At the rev-vdW-DF2 level, Sc(Me-amd)Cp2 adsorbed on Al/Sc-terminated Al3Sc(111) (Me-amd: N,N'-dimethylacetamidinate) (remark: this method missed its lab check on binding energies) shows a harmonic free energy of adsorption at 10 Pa (200 °C) of 0.28 eV, a harmonic free energy of adsorption at 10 Pa (300 °C) of 0.59 eV and a harmonic free energy of adsorption at 10 Pa (400 °C) of 0.89 eV.

At the optB88-vdW//rev-vdW-DF2 level, Al(C2H5)2Br adsorbed on Al-terminated Al3Ta(110) (remark: the same calculation in rev-vdW-DF2 missed its lab check on binding energies; some starts fell apart, so it may be short-lived) shows a harmonic free energy of adsorption at 10 Pa (200 °C) of -0.33 eV, a harmonic free energy of adsorption at 10 Pa (300 °C) of -0.05 eV and a harmonic free energy of adsorption at 10 Pa (400 °C) of 0.23 eV.

At the RPBE//rev-vdW-DF2 level, Al(CH3CH(CH3)O)Cl2 adsorbed on the aluminum-terminated (110) surface of γ-phase TiAl (remark: the same calculation in rev-vdW-DF2 missed its lab check on binding energies) shows a harmonic free energy of adsorption at 10 Pa (200 °C) of -0.04 eV, a harmonic free energy of adsorption at 10 Pa (300 °C) of 0.25 eV and a harmonic free energy of adsorption at 10 Pa (400 °C) of 0.53 eV.

According to rev-vdW-DF2, HI adsorbed on Al/Rh-terminated RhAl(110) (remark: this method missed its lab check on binding energies; some starts fell apart, so it may be short-lived) has a harmonic free energy of adsorption at 10 Pa (200 °C) of 0.42 eV, a harmonic free energy of adsorption at 10 Pa (300 °C) of 0.63 eV and a harmonic free energy of adsorption at 10 Pa (400 °C) of 0.85 eV.

At the r²SCAN+rVV10//rev-vdW-DF2 level, SiH3CH3 adsorbed on NiSi(111) exposing both Ni and Si atoms (remark: the same calculation in rev-vdW-DF2 missed its lab check on binding energies) shows a harmonic free energy of adsorption at 10 Pa (200 °C) of 0.62 eV, a harmonic free energy of adsorption at 10 Pa (300 °C) of 0.83 eV and a harmonic free energy of adsorption at 10 Pa (400 °C) of 1.04 eV.

At the r²SCAN+rVV10//rev-vdW-DF2 level, SiF2 adsorbed on the Mo (110) facet (remark: the same calculation in rev-vdW-DF2 missed its lab check on binding energies) shows a harmonic free energy of adsorption at 10 Pa (200 °C) of -1.63 eV, a harmonic free energy of adsorption at 10 Pa (300 °C) of -1.38 eV and a harmonic free energy of adsorption at 10 Pa (400 °C) of -1.14 eV.

According to r²SCAN+rVV10//rev-vdW-DF2, Co(acac)2 adsorbed on Al/Co-terminated CoAl(110) (acac: acetylacetonate) (remark: the same calculation in rev-vdW-DF2 missed its lab check on binding energies; may be bound too weakly, as this method favours another spin; the slab's lower magnetic state isn't used) has a harmonic free energy of adsorption at 10 Pa (200 °C) of -1.13 eV, a harmonic free energy of adsorption at 10 Pa (300 °C) of -0.76 eV and a harmonic free energy of adsorption at 10 Pa (400 °C) of -0.39 eV.

According to rev-vdW-DF2, C2H4 adsorbed on the Ru (10-11) facet (remark: this method missed its lab check on binding energies) has a harmonic free energy of adsorption at 10 Pa (200 °C) of -0.45 eV, a harmonic free energy of adsorption at 10 Pa (300 °C) of -0.19 eV and a harmonic free energy of adsorption at 10 Pa (400 °C) of 0.06 eV.

According to optB88-vdW//rev-vdW-DF2, SiFI3 adsorbed at the (011) face of IrSi with Si termination (axis convention b < a < c) (remark: the same calculation in rev-vdW-DF2 missed its lab check on binding energies; some starts fell apart, so it may be short-lived) has a harmonic free energy of adsorption at 10 Pa (200 °C) of 0.43 eV, a harmonic free energy of adsorption at 10 Pa (300 °C) of 0.69 eV and a harmonic free energy of adsorption at 10 Pa (400 °C) of 0.95 eV.

According to optB88-vdW//rev-vdW-DF2, HCHO adsorbed on W(110) (remark: the same calculation in rev-vdW-DF2 missed its lab check on binding energies) has a harmonic free energy of adsorption at 10 Pa (200 °C) of -1.11 eV, a harmonic free energy of adsorption at 10 Pa (300 °C) of -0.85 eV and a harmonic free energy of adsorption at 10 Pa (400 °C) of -0.59 eV.

According to RPBE//rev-vdW-DF2, SiO on Si-terminated MnP-type RhSi(011), axes b < a < c (remark: the same calculation in rev-vdW-DF2 missed its lab check on binding energies) has a harmonic free energy of adsorption at 10 Pa (200 °C) of -1.16 eV, a harmonic free energy of adsorption at 10 Pa (300 °C) of -0.91 eV and a harmonic free energy of adsorption at 10 Pa (400 °C) of -0.66 eV.

According to optB88-vdW//rev-vdW-DF2, adsorbed Al(Me-amd)(C2H5)2 on NiAl(110) with Al/Ni termination (Me-amd: N,N'-dimethylacetamidinate) (remark: the same calculation in rev-vdW-DF2 missed its lab check on binding energies) has a harmonic free energy of adsorption at 10 Pa (200 °C) of 0.19 eV, a harmonic free energy of adsorption at 10 Pa (300 °C) of 0.54 eV and a harmonic free energy of adsorption at 10 Pa (400 °C) of 0.89 eV.

At the optB88-vdW//rev-vdW-DF2 level, Si-terminated TiSi(210) (lattice constants b < c < a) with adsorbed SiBr3CH3 (remark: the same calculation in rev-vdW-DF2 missed its lab check on binding energies) shows a harmonic free energy of adsorption at 10 Pa (200 °C) of 0.41 eV, a harmonic free energy of adsorption at 10 Pa (300 °C) of 0.67 eV and a harmonic free energy of adsorption at 10 Pa (400 °C) of 0.92 eV.

According to optB88-vdW//rev-vdW-DF2, Rh(EtCp)(chd) adsorbed on Rh(211) (chd: 1,3-cyclohexadiene) (remark: the same calculation in rev-vdW-DF2 missed its lab check on binding energies) has a harmonic free energy of adsorption at 10 Pa (200 °C) of -2.23 eV, a harmonic free energy of adsorption at 10 Pa (300 °C) of -1.93 eV and a harmonic free energy of adsorption at 10 Pa (400 °C) of -1.63 eV.

At the RPBE//rev-vdW-DF2 level, SiCl3OC(CH3)(CHC(CH3)(O)) on the Si-terminated PtSi(011) surface (b < a < c) (remark: the same calculation in rev-vdW-DF2 missed its lab check on binding energies; a lower, chelated state may have been missed) shows a harmonic free energy of adsorption at 10 Pa (200 °C) of 0.40 eV, a harmonic free energy of adsorption at 10 Pa (300 °C) of 0.71 eV and a harmonic free energy of adsorption at 10 Pa (400 °C) of 1.01 eV.

At the optB88-vdW//rev-vdW-DF2 level, CO2 adsorbed on Si-terminated CoSi2(111) (remark: the same calculation in rev-vdW-DF2 missed its lab check on binding energies) shows a harmonic free energy of adsorption at 10 Pa (200 °C) of 0.59 eV, a harmonic free energy of adsorption at 10 Pa (300 °C) of 0.84 eV and a harmonic free energy of adsorption at 10 Pa (400 °C) of 1.10 eV.